Simulation summary

GaMgON (Pca21) by DFT-r2SCAN -> conduction-band effective mass 0.27 m0
RhK2Cl2F4 (I4/mmm) by r2SCAN + SOC -> spin magnetization 0.07 T
Rb2CaMnI6 (R-3) by r2SCAN+U+rVV10 -> conduction-band effective mass 3.90 m0
In3ZnCa3 (C2/m) by DFT-r2SCAN -> DOS at the Fermi level 0.53 per eV per atom